Calculated properties

[PBE0-D3(BJ)] gas-phase reaction Al(N(CH3)2)2(MeCp) → Al(MeCp) + CH3N(CH3)N(CH3)CH3 (remark: not checked against measurements): reaction enthalpy at 298 K = 259.4 kJ/mol, reaction entropy at 298 K and 1 bar = 157 J/(mol K)
[HSE06 on r2SCAN geometries] Ag interstitial in a-SiO2, charge state q = +2, electron chemical potential at midgap, average over the cells' most stable sites (remark: not checked against measurements; a learned potential made the glass; an electronic state is unsure): solution energy (against a free Ag atom) = 3.54 eV
[r2SCAN-D4//PBE0-D3(BJ)] gas-phase reaction Al(CH3CH(CH2)CH3)2(iPr-amd) → Al(CH3CH(CH2)CH3)2 + iPr-amd, iPr-amd: N,N'-diisopropylacetamidinate (remark: not checked against measurements): reaction enthalpy at 298 K = 488.0 kJ/mol
[HSE06 on r2SCAN+rVV10 geometries] a free-standing (101) film of 7 cation layers cut from polar orthorhombic (Pca21) Hf0.5Zr0.5O2, polar axis c, Hf and Zr in alternate planes, bare (remark: not checked against measurements; the k-mesh can miss a band edge): electron affinity (from the bulk band edge, polarization's positive face) = 0.67 eV, electron affinity (from the bulk band edge, polarization's negative face) = 2.71 eV
[r2SCAN ΔSCF on r2SCAN+rVV10 geometries] bare AlN(10-10), Hf atom (in C6H18HfN3; bonded to 3 N, and to 2 N of the surface) of the adsorbed product of the step Hf(NMe2)4 → Hf(NMe2)3* + NMe2*, coverage 1.08 per nm² (remark: its lab check passed, but had no case like this; its calibration, in a metal, may not carry over; the product may have lower forms; less sure for a transition metal in a compound): core-level Hf 4f7/2 binding energy (from the vacuum level of the adsorbate-free surface, calibrated to one measured line) = 21.12 eV
[PBE0-D3(BJ)//ωB97X-D3(BJ)] the gas-phase dissociative ionization e⁻ + HfOCl2 → HfCl2⁺ + O + 2 e⁻ (remark: not checked against measurements): thermochemical threshold energy at 0 K = 14.56 eV
[LAK] O_N substitution in the TaN(001)/amorphous HfO2/TaN(001) sandwich, at interface 1, in the electrode monolayer next to the oxide, with 1 Hf–defect and 5 Ta–defect bonds, 8.0×10¹³ cm⁻² (remark: one site in one model; only its sign was checked against measurements): shift of the electron barrier (positive if the effective work function rises) = -0.08 eV
[rev-vdW-DF2] reaction HfCpN* → HfN* + (Cp)* on Hf/N-terminated HfN(100) (remark: this method missed its lab check; the program warned about an electronic state; DFT didn't follow the whole path): activation barrier from the adsorbed reactant = 0.86 eV
[r2SCAN+rVV10] 2,2,6,6-tetramethyl-3,5-heptanedione (enol) adsorbed on Ru(0001), with a quarter layer of O in hcp hollows (2×2), molecular adsorbate, areal density 0.57 nm⁻² (remark: not checked against measurements): adsorption energy (negative if bound) = -1.38 eV
[optB88-vdW//rev-vdW-DF2] the reaction SiFI3* → SiI3* + F* on Si-terminated NbSi2(10-12) (remark: not checked against measurements): reaction energy (each species adsorbed separately) = -0.86 eV
[DD-PBE0 on HSE06 geometries] alpha-quartz SiO2 in P3221, No. 154, nearest-neighbor H_{i}–Al_{Si} pair, charge -1, spin 1/2, about C1 symmetry, nucleus: O with 2 Si at 1.60 to 1.63 Å, 2.41 Å from the atom with the most spin (remark: this charge is never the stable one): isotropic ¹⁷O hyperfine coupling a = -14.3 MHz, axial ¹⁷O hyperfine coupling b (A∥ = a + 2b) = -3.90 MHz, quadrupole coupling eQVzz/h of ¹⁷O = -5.54 MHz, net spin on the atom (in its Voronoi cell) = 0.021 electrons
[DD-PBE0 on HSE06 geometries] HfSiO4 in I41/amd, vacancy of Hf, charge -1, spin 1/2, about C1 symmetry, nucleus: Si with 4 O at 1.63 Å, 3.45 Å from the atom with the most spin (remark: this charge is never the stable one): net spin on the atom (in its Voronoi cell) = 0.000 electrons
[HISS] interstitial O in amorphous In-Ga-Zn oxide (In:Ga:Zn = 1:2:1), at a site where it rests at charge 0 as a peroxide ion, with O bonded to Ga at 1.91 Å, Zn at 1.94 Å, and O bonded to Ga at 1.87 Å, Fermi level at the conduction band minimum, against ½O2 (remark: a learned potential made the glass; not checked against measurements, and a related check on crystals missed; a single hole may be bound too weakly; one site in one model): formation energy (charge -1) = -0.39 eV
[r²SCAN] a-InGaZnO4 (cooling rate 3 K/ps), In atom (bonded to 5 O; to 6 O without the defect; 2.47 Å from the defect) at an O vacancy holding two H (charge +2; as one H on metal and a hydroxyl; the missing O was bonded to 2 In, 1 Ga and 1 Zn; nearest metals Ga at 1.9 Å, Zn at 2.1 Å, In at 2.3 Å, In at 2.5 Å and Zn at 3.3 Å) (remark: not checked against measurements; a learned potential made the glass; without the cell's charged background, about 0.2 eV higher per unit of positive charge; with the core hole its sign may differ): initial-state In 1s binding-energy shift (relative to its element's mean in the defect-free film) = 0.54 eV, initial-state In 1s binding-energy shift (relative to the same atom without the defect) = 0.38 eV
[r2SCAN+rVV10] polar orthorhombic (Pca21) Hf0.5Zr0.5O2, (111) film at -3% biaxial strain, one quasi-random Hf16Zr16O64 cell, uniform polarization reversal with oxygen crossing the cation planes, through Pbcm (remark: this method missed its lab check; real films switch at far lower fields): intrinsic coercive field from the path's steepest slope (forward) = 15.9 MV/cm, intrinsic coercive field from the path's steepest slope (backward) = 15.6 MV/cm
[HSE06 on r2SCAN geometries] amorphous In-Ga-Zn oxide (In:Ga:Zn = 1:3:6), Zn atom (bonded to 4 O; 3.70 Å from the defect) at an O vacancy (charge +2; the missing O was bonded to 1 Ga and 2 Zn; nearest metals Zn at 1.9 Å, Ga at 2.4 Å, Zn at 2.5 Å, Ga at 2.8 Å and Zn at 3.6 Å) (remark: such values missed their lab check; a learned potential made the glass): quadrupole coupling C_Q of ⁶⁷Zn = 33.0 MHz
[HSE06-D3//r2SCAN+rVV10] Hf(NEt2)4 adsorbed on amorphous HfO2 with 6.7 OH per nm², molecular adsorbate, areal density 0.42 nm⁻² (remark: not checked against measurements; one small patch, and a learned potential made the glass; at best metastable, as a reacted form is lower in r2SCAN+rVV10): adsorption energy (negative if bound) = -1.72 eV
[rev-vdW-DF2] Re on Pt's site in free-standing monolayer 1T-PtSe2: most stable charge with Fermi level in mid gap = 0.00 e
[scalar-relativistic r2SCAN] single gas-phase pair of neutral Lu and Ir atoms, energy: CM frame, scattering: classical, potential: repulsive part, state: lowest found (remark: not checked against measurements): momentum-transfer cross section (at 100 eV) = 4.98 Å², momentum-transfer cross section (at 300 eV) = 3.44 Å², momentum-transfer cross section (at 1000 eV) = 2.12 Å², momentum-transfer cross section (at 3000 eV) = 1.26 Å²
[r2SCAN-D4//rev-vdW-DF2] solid Al(iPr-guan)3, molecular crystal, space group P-1, 2 formula units per primitive cell, hypothetical packing copied from the In analogue (remark: the same calculation in rev-vdW-DF2 missed its lab check on differences between like compounds): static sublimation energy (no vibrations) = 130.4 kJ/mol, sublimation enthalpy at 298 K = 126.9 kJ/mol, D4 dispersion part of the static sublimation energy = 97.1 kJ/mol
[r2SCAN+rVV10] amorphous Si3N4 with 4.3 NH2 and 4.3 NH per nm², reaction [C2H4S2]H* + HfCl4 → [C2H4S2]HfCl3* + HCl at a full inhibitor layer of 1,2-ethanedithiol (bound by ethanedithiol + NH2* → C2H5S2* + NH3; 3.4 per nm²), less one molecule per cell,, 1.16 nm² cell (remark: not checked against measurements; a lower path may exist; its edge-sharing tetrahedra may be unusually reactive; one patch of a glass that a learned potential made; the reference layer relaxed to a lower form; the slab has a lower form): transition-state energy (relative to the separated reactants) = 0.19 eV, activation barrier (from the adsorbed state) = 1.42 eV
[r²SCAN] Mo substituting for Si at the metastable form of the coincidence interface of tetragonal MoSi2(110) with O-terminated α-quartz SiO2(0001), one antisite atom per 1.59 nm², matched at 9:7 surface cells, rotated by 19°, SiO2 strained by 4.4% and 4% (remark: not checked against measurements; an idealized interface, with no sites tried inside the SiO2; the partner has distorted; the clean interface may be only metastable; the host has moments that may be an artifact; the conductor would break within itself first; the fracture surfaces are metastable; the bare oxygen-rich face may have a lower form): free-surface segregation energy from a substitutional site in bulk MoSi2 (negative if bound) (antisite atom on the MoSi2 fracture surface) = -3.22 eV
[HSE06 on r2SCAN geometries] amorphous mixed oxide of indium, gallium and zinc in the atomic proportions 1:3:2, Ga atom (bonded to 4 O; 3.24 Å from the defect) at an O vacancy holding one H (charge -1; as H on metal; the missing O was bonded to 1 In, 1 Ga and 1 Zn; nearest metals Zn at 1.5 Å, Ga at 1.6 Å, In at 2.4 Å, Ga at 3.1 Å and Zn at 3.3 Å) (remark: such values missed their lab check; a learned potential made the glass; the structure isn't a minimum in HSE06; metals trap two of the electrons, and in HSE06 such forms are almost never as stable as charge +1): quadrupole coupling C_Q of ⁷¹Ga = -20.7 MHz
[LDA] Nb-doped monoclinic Hf0.5Zr0.5O2 (P21/c) with 12.5% of cation sites doped and charge-compensating cation vacancies on 3.12% of cation sites, unstressed, disorder represented by a single Zr14Hf13Nb4O64 quasirandom cell (remark: not checked against measurements): energy relative to the polar Pca21 phase = -52.1 meV per formula unit
[transition-state theory on r2SCAN+rVV10] otherwise Cl-covered Ge(001)-2×1, reaction SiH2Cl2(g) → SiH2Cl* + Cl* (dissociative adsorption) at the two atoms of one dimer (bare Ge and bare Ge), 2.56 nm² cell (remark: this method missed its lab check on barriers): log10 of the rate of crossing the barrier in s⁻¹ (from the gas at 1 Torr, per free site, 300 °C) = 1.3, log10 of the rate of crossing the barrier in s⁻¹ (from the gas at 1 Torr, per free site, 400 °C) = 1.2, log10 of the rate of crossing the barrier in s⁻¹ (from the gas at 1 Torr, per free site, 500 °C) = 1.2, log10 of the rate constant of crossing the barrier in s⁻¹ (from the adsorbed state, 300 °C) = 6.8, log10 of the rate constant of crossing the barrier in s⁻¹ (from the adsorbed state, 400 °C) = 7.6, log10 of the rate constant of crossing the barrier in s⁻¹ (from the adsorbed state, 500 °C) = 8.2
[dielectric-dependent range-separated hybrid r2SCAN] a vacancy of Se in free-standing monolayer WSe2 (2H) under 4% biaxial tension: most stable charge with Fermi level in mid gap = 0.00 e, highest stable charge = 0.00 e, lowest stable charge = -1 e
[scalar-relativistic ωB97M-V] single gas-phase pair of neutral Li and Ag atoms, lowest-energy electronic solution found, vs. two non-interacting atoms (remark: not checked against measurements): interaction energy (0.8 Å apart) = 69.09 eV, interaction energy (0.9 Å apart) = 43.33 eV, interaction energy (1 Å apart) = 27.15 eV, interaction energy (1.1 Å apart) = 17.05 eV, interaction energy (1.2 Å apart) = 10.72 eV, interaction energy (1.3 Å apart) = 6.655 eV
[transition-state theory on optB88-vdW//r2SCAN+rVV10] clean TiN(100), reaction [C2H5O]* + RuCp2 → C5H5* + [C2H5O]Ru(C5H5) (RuCp2 = bis(cyclopentadienyl)ruthenium) at a full inhibitor layer of ethanol (bound by EtOH → C2H5O* + ½ H2; 6.7 per nm²), 1.78 nm² periodic slab, gas held at 10 Pa (remark: not checked against measurements; from a constrained structure, not a true saddle; with estimated vibrations): log10 of the rate constant of the reaction from the adsorbed state in s⁻¹ (250 °C) = -54.1
[RPBE ΔSCF on r2SCAN+rVV10 geometries] clean RuAl(110), surface Ru atom (bonded to 6 Al and 4 Ru, and to Cl and Mo of the adsorbate; 0.3 Å above the adsorbate-free surface's top heavy atom) beside intact adsorbed MoO2Cl2, at a coverage of 1.00/nm² (remark: its lab check passed, but had no case like this; partly dissociated, with a bond stretched by over 18%; its calibration, in a metal, may not carry over; at best metastable, as a reacted form is lower): core-level Ru 3d5/2 binding energy (from the Fermi level, calibrated to one measured line) = 279.19 eV
[B2GP-PLYP-D3(BJ)//ωB97X-D3(BJ)] the gas-phase dissociative electron attachment e⁻ + Ga(allyl)Me → Ga(allyl) + CH3⁻ (remark: not checked against measurements): thermochemical threshold energy at 0 K = 1.19 eV
[transition-state theory on rev-vdW-DF2//r2SCAN+rVV10 (no better than guessing on published processes)] bare C54-TiSi2(001) versus amorphous SiO2 with 4.1 OH per nm², initial uptake of Hf(NO3)4 with no inhibitor, precursor at 10 Pa (remark: this method missed its lab check on sticking probabilities; first steps on ideal surfaces, not a film's selectivity; one patch of a glass that a learned potential made; the slab has a lower form; this approach missed its lab check on selectivity; uptake on TiSi2(001) may be too high): log10 of the uptake rate on TiSi2(001) over that on SiO2 (150 °C) = 4.7, log10 of the uptake rate on TiSi2(001) over that on SiO2 (250 °C) = 5.0, log10 of the uptake rate on TiSi2(001) over that on SiO2 (350 °C) = 5.2
[PBEsol] wurtzite AlN doped with 8.33% Y on the cation sites, stress-free, single Al44Y4N48 special quasirandom structure, collective polarization reversal through the hexagonal-BN-like intermediate (remark: not checked against measurements): switching barrier = 178.6 meV per formula unit, energy of the reversed state relative to the start, with the dopants left in place = 0.4 meV per formula unit